Simulation summary

formula; symmetry; case; method; remark; result
Pd8Au7In3; Cmmm; (331) surface; RPBE; -; DFT-RPBE adsorption energy E_ads of H -0.19 eV
cubic LiRhZnSn; F-43m; -; RPBE; -; DFT-RPBE adsorption energy E_ads of H -0.11 eV
tetragonal Ni4Ga3Sn2(001) slab; I4/mmm; slab: large; RPBE; -; DFT-RPBE adsorption energy E_ads of H 0.77 eV
trigonal LiNi16Si24Te8(0001) slab; P-3m1; slab: large; RPBE; relaxed again to a volume 8% larger than its try's; DFT-RPBE adsorption energy E_ads of H 0.79 eV
Mg2Pd5Si; Pbam; (201) surface; RPBE; -; DFT-RPBE adsorption energy E_ads of H -0.47 eV
orthorhombic Hf3GaC(010) slab; Cmcm; -; RPBE; -; DFT-RPBE adsorption energy E_ads of H -1.03 eV
hexagonal Ni21Cd5In9Sb7(0001) slab; P-6; slab: large; RPBE; -; "DFT-RPBE adsorption energy E_ads of H -0.53 eV; DFT-RPBE adsorption energy E_ads of S -0.89 eV; RPBE adsorption energy of H relative to that of S 0.37 eV"
tetragonal KAgO(110) slab; I4/mmm; -; RPBE; relaxed again to a volume 10% larger than its try's; DFT-RPBE adsorption energy E_ads of H 0.17 eV
trigonal IrPt3Sb4(10-10) slab; P-3m1; slab: large; RPBE; -; "DFT-RPBE adsorption energy E_ads of H -0.18 eV; DFT-RPBE adsorption energy E_ads of S -0.11 eV; RPBE adsorption energy of H relative to that of S -0.07 eV"
Cu11ZnGa4; Cmm2; (001) surface, slab: large; RPBE; relaxed again to a volume 8% larger than its try's; "DFT-RPBE adsorption energy E_ads of H -0.08 eV; RPBE-calculated adsorption energy E_ads for CH3 1.01 eV; RPBE ΔΔE_ads (H − CH3) -1.09 eV"
cubic Y4BiSb3(100) slab; Pm-3m; slab: large; RPBE; -; "DFT-RPBE adsorption energy E_ads of H 0.85 eV; RPBE-calculated adsorption energy E_ads for CO -0.46 eV; RPBE ΔΔE_ads (H − CO) 1.31 eV"
monoclinic V2Se9(010) slab; C2/c; -; RPBE; -; DFT-RPBE adsorption energy E_ads of H 0.55 eV
cubic RhPdIn2(110) slab; Fm-3m; -; RPBE; -; DFT-RPBE adsorption energy E_ads of H -0.07 eV
orthorhombic LaNiPb3(010) slab; Cmmm; -; RPBE; -; "DFT-RPBE adsorption energy E_ads of H -0.15 eV; RPBE-calculated adsorption energy E_ads for CH3 1.15 eV; RPBE ΔΔE_ads (H − CH3) -1.30 eV"
trigonal Ir3Pd13Sb16(10-10) slab; P-3m1; -; RPBE; -; "DFT-RPBE adsorption energy E_ads of H -0.26 eV; DFT-RPBE adsorption energy E_ads of S -0.25 eV; RPBE adsorption energy of H relative to that of S -0.01 eV"
tetragonal LaPtGe(112) slab; I41md; -; RPBE; -; "DFT-RPBE adsorption energy E_ads of H -0.32 eV; RPBE-calculated adsorption energy E_ads for CH3 0.67 eV; RPBE ΔΔE_ads (H − CH3) -0.98 eV"
ZrIr2Pd2; Cmmm; (010) surface; RPBE; -; "DFT-RPBE adsorption energy E_ads of H -0.11 eV; RPBE-calculated adsorption energy E_ads for OH 0.49 eV; RPBE ΔΔE_ads (H − OH) -0.61 eV"
trigonal RhTi3V4S14(0001) slab; P3; -; RPBE; -; DFT-RPBE adsorption energy E_ads of H -0.13 eV
monoclinic Mg2Ti18Al4C15(001) slab; C2/m; slab: large; RPBE; -; "DFT-RPBE adsorption energy E_ads of H -0.50 eV; DFT-RPBE adsorption energy E_ads of N -1.03 eV; RPBE adsorption energy of H relative to that of N 0.53 eV"
monoclinic PdPtSi2(11-1) slab; P21/m; -; RPBE; -; "DFT-RPBE adsorption energy E_ads of H -0.18 eV; RPBE-calculated adsorption energy E_ads for CO -0.76 eV; RPBE ΔΔE_ads (H − CO) 0.59 eV"
tetragonal ScAl19As20; P-4; -; RPBE; -; DFT-RPBE adsorption energy E_ads of H 0.69 eV
cubic NiCuZn2(110) slab; Fm-3m; -; RPBE; relaxed again to a volume 8% larger than its try's; "DFT-RPBE adsorption energy E_ads of H -0.19 eV; RPBE-calculated adsorption energy E_ads for CH3 1.12 eV; RPBE ΔΔE_ads (H − CH3) -1.31 eV"
monoclinic Mg3Rh2Cu2CdSb4(100) slab; Pm; -; RPBE; -; DFT-RPBE adsorption energy E_ads of H 0.00 eV
MgMo9Zn7Al18Ge; P1; (100) surface; RPBE; -; "DFT-RPBE adsorption energy E_ads of H -0.55 eV; DFT-RPBE adsorption energy E_ads of N -1.08 eV; RPBE adsorption energy of H relative to that of N 0.53 eV"